[DFT-r2SCAN] Ca3V2Cu2P4 (space group P-3m1): formation energy = -1.0 eV/atom
[DFT-r2SCAN] CaGaRhY (space group Amm2): mean atomic volume = 23 Å³ per atom
[DFT-HSE06] rhombohedral K2O3Sn2 (space group R-3m): calculated band-gap energy = 1.7 eV
[DFT-r2SCAN] AlAu2Ca (space group Pnma) (remark: metallic, and in good metals electrons carry most of the heat): B/G ratio = 2.68, longitudinal speed of sound = 3.54 km/s, transverse sound velocity = 1.77 km/s, Debye velocity = 1.98 km/s, Debye temperature θ_D = 216 K, κ_L,min = 0.53 W/(m K)
[r2SCAN+rVV10 shifted to the HSE06 gap] Mg2Te3 (space group C2/c): refractive index n for 589 nm light polarised at 25° to the c axis = 2.93, refractive index at 589 nm for light polarized at 38° to a = 4.52, n_b(589 nm) = 4.98
[r2SCAN+rVV10] platinum disulfide (space group P63mc): modulus of rigidity = 30.4 GPa, Young's modulus (Y) = 76.1 GPa, ν = 0.25, ρ_calc = 7.43 g/cc, bulk modulus = 32.0 GPa, universal elastic anisotropy (A_U) = 4.7; vs observed: PtS2 (CdI2 type, P-3m1): density 7.7 g/cm³ (single crystal, slightly Pt-deficient, hydrostatic weighing)
[r2SCAN+rVV10] AgInSe3Zr (space group P21/m): band gap pressure coefficient = -125 meV/GPa, calculated change in band gap per unit volumetric strain = 4.65 eV, calculated direct-gap volume deformation potential a_V = 4.08 eV, bulk modulus = 37.1 GPa
[DFT-r2SCAN] stannite Cu2MnSnS4 (space group I-42m), 119Sn Mössbauer spectrum: Sn IS vs. CaSnO3 or SnO2 = 1.63 mm/s, Sn quadrupole splitting = -0.01 mm/s, main component V_zz of the EFG tensor at Sn = 0.085 ×10²¹ V/m², quadrupole asymmetry parameter for tin = 0.82